## rhombohedral ZnRhF6 [#148], (0001) in-plane biaxial strain of +0.8%
DFT (r2SCAN) results
lowest optical phonon frequency at Γ (imaginary shown as negative): 134.1 cm-1

## orthorhombic GeS2 [#43], uniaxially strained by -0.8% along [010]
PET-OMAD-S (machine-learned potential) results
lowest optical phonon frequency at Γ (imaginary shown as negative): 42.72 cm-1

## AuSeH [P-1]
r2SCAN+rVV10 results
lowest optical phonon frequency at Γ (imaginary shown as negative): -26.44 cm-1

## rhombohedral In4Al3N2Sb5 [#160]
DFT-PBEsol results
lowest optical phonon frequency at Γ (imaginary shown as negative): -166.5 cm-1

## tetragonal CaSiAs2 [#122]
DFT (r2SCAN) results
lowest optical phonon frequency at Γ (imaginary shown as negative): 50.78 cm-1

## B19 MoRh
vdW-DF3-opt1 results
lowest optical phonon frequency at Γ (imaginary shown as negative): 75.83 cm-1

## cooperite (PtS), -2.4% biaxial strain parallel to (110), zero out-of-plane strain
optB86b-vdW results
lowest optical phonon frequency at Γ (imaginary shown as negative): 105.5 cm-1

## hexagonal Ta2P3 [#187]
DFT-PBEsol results
lowest optical phonon frequency at Γ (imaginary shown as negative): 108.0 cm-1
phonon-induced electrical resistivity parallel to the basal plane at 300 K: 48.77 micro-ohm cm
c-axis ρ_e-ph at 300 K: 64.91 micro-ohm cm
total EPC strength λ: 0.448
300 K electron mean free path: 4.223 nm

## rhombohedral In4GaAs3Sb2 [#160], at p = 6 GPa
N12 results
lowest optical phonon frequency at Γ (imaginary shown as negative): 22.73 cm-1

## monoclinic AuZrAsO5 [#15]
hybrid DFT (HSE06) results
lowest optical phonon frequency at Γ (imaginary shown as negative): -128.5 cm-1

## Cs2AgAuTe2 [P-6m2], -0.5% uniaxial strain along [0001]
DFT (r2SCAN) results
lowest optical phonon frequency at Γ (imaginary shown as negative): 31.26 cm-1

## monoclinic PtSSe [#12], (100) in-plane biaxial strain of -1.2%
optPBE-vdW results
lowest optical phonon frequency at Γ (imaginary shown as negative): 93.92 cm-1

## rhombohedral Zr2PdAl3 [#166], uniaxially strained by +1.5% along [1-100]
PET-OMat-S (machine-learned potential) results
lowest optical phonon frequency at Γ (imaginary shown as negative): 113.0 cm-1

## BaMgC2O6 [R-3]
BLYP results
lowest optical phonon frequency at Γ (imaginary shown as negative): 50.39 cm-1

## rhombohedral Mg2Hg2Se3Te [#160], (11-20) in-plane biaxial strain of +2%
MACE-MPA-0 (machine-learned potential) results
lowest optical phonon frequency at Γ (imaginary shown as negative): 21.18 cm-1

## MgTaRh2 [P4/mmm]
PET-OMat-S (machine-learned potential) results
lowest optical phonon frequency at Γ (imaginary shown as negative): 99.13 cm-1